Cu2InBS4 (space group I-4) / r2SCAN / lattice thermal conductivity along the most conductive direction at room temperature (BTE, r2SCAN) 4.34 W/mK
h-TbInO$_{3}$ / r2SCAN / lattice thermal conductivity along the most conductive direction at room temperature (BTE, r2SCAN) 14.29 W/mK / relative increase in r²SCAN κ$_{lat}$ at room temperature on removing phonon-isotope scattering 0.04 %
HgGeN2 (space group Pna21) / r2SCAN / lattice thermal conductivity along the most conductive direction at room temperature (BTE, r2SCAN) 4.54 W/mK
LaVN$_{3}$ (space group C2/m, No. 12), temperature: 300, grain: 20 / r2SCAN / lattice thermal conductivity along the most conductive direction at room temperature (BTE, r2SCAN) 2.41 W/mK / lattice contribution to the thermal conductivity at room temperature (directional average, single isotope per element, r2SCAN + BTE) 2.06 W/mK / four-phonon scattering rate of heat-carrying phonons normalized to their total rate at room temperature (Boltzmann equation, r2SCAN functional) 6.8 % / phonon mean free path at which the normalized cumulative κ$_{L}$ reaches 0.5 (BTE with r2SCAN, T = 300 K) 9.2 nm / lattice thermal conductivity along the a axis at room temperature from the Boltzmann transport equation with r2SCAN 1.87 W/mK / lattice thermal conductivity along the b axis at room temperature (BTE, r2SCAN) 2.41 W/mK
GaAlAsP (space group R3m), temperature: 300 / r2SCAN / lattice thermal conductivity along the most conductive direction at room temperature (BTE, r2SCAN) 51.69 W/mK / lattice contribution to the thermal conductivity at room temperature (directional average, single isotope per element, r2SCAN + BTE) 48.37 W/mK / four-phonon scattering rate of heat-carrying phonons normalized to their total rate at room temperature (Boltzmann equation, r2SCAN functional) 8.3 % / phonon mean free path at which the normalized cumulative κ$_{L}$ reaches 0.5 (BTE with r2SCAN, T = 300 K) 179.1 nm / lattice thermal conductivity along the a axis at room temperature from the Boltzmann transport equation with r2SCAN 51.69 W/mK / lattice thermal conductivity along the b axis at room temperature (BTE, r2SCAN) 51.69 W/mK
AgAlGeTe$_{4}$ (space group I$\bar{4}$, No. 82) / r2SCAN+rVV10 / lattice thermal conductivity along the most conductive direction at room temperature (BTE, r2SCAN) 2.50 W/mK
LiSb$_{3}$O$_{8}$ (space group P2$_{1}$/c, No. 14), temperature: 300 / r2SCAN / lattice thermal conductivity along the most conductive direction at room temperature (BTE, r2SCAN) 9.85 W/mK / lattice contribution to the thermal conductivity at room temperature (directional average, single isotope per element, r2SCAN + BTE) 8.11 W/mK / four-phonon scattering rate of heat-carrying phonons normalized to their total rate at room temperature (Boltzmann equation, r2SCAN functional) 3.1 % / phonon mean free path at which the normalized cumulative κ$_{L}$ reaches 0.5 (BTE with r2SCAN, T = 300 K) 65.3 nm / lattice thermal conductivity along the a axis at room temperature from the Boltzmann transport equation with r2SCAN 7.44 W/mK / lattice thermal conductivity along the b axis at room temperature (BTE, r2SCAN) 9.85 W/mK
InAsSe (space group Pnma, No. 62) / r2SCAN+rVV10 / lattice thermal conductivity along the most conductive direction at room temperature (BTE, r2SCAN) 10.93 W/mK
Ca$_{2}$SnO$_{4}$ (space group Pbam, No. 55) / r2SCAN / lattice thermal conductivity along the most conductive direction at room temperature (BTE, r2SCAN) 16.96 W/mK
shirokshinite (KNaMg$_{2}$Si$_{4}$O$_{10}$F$_{2}$) / r2SCAN / lattice thermal conductivity along the most conductive direction at room temperature (BTE, r2SCAN) 11.50 W/mK
Li$_{8}$TiS$_{6}$ (space group P6$_{3}$cm, No. 185) / r2SCAN / lattice thermal conductivity along the most conductive direction at room temperature (BTE, r2SCAN) 3.89 W/mK
ilmenite-type CuVO3 (space group R-3) / r2SCAN / lattice thermal conductivity along the most conductive direction at room temperature (BTE, r2SCAN) 4.72 W/mK